Calculated properties

At the r2SCAN with a full core hole level, an O atom (neighbours Ga at 1.83 Å (which has 4 O), Ga at 1.85 Å (4 O), In at 2.09 Å (6 O); 3.5 Å from the defect) at an O vacancy (charge +2; the missing O was bonded to 1 In and 2 Ga; nearest metals In at 2.4 Å, Ga at 2.5 Å, Ga at 2.6 Å, Ga at 2.8 Å and Ga at 3.2 Å) in a-In-Ga-O (cation ratio In:Ga = 1:2) (remark: such values missed their lab check; a learned potential made the glass; includes a lasting rearrangement of the glass) shows an O K-edge NEXAFS onset shift referenced to the same atom without the defect of -0.52 eV and a change in oxygen K-edge X-ray absorption centroid energy from that of the same atom without the defect of -0.02 eV.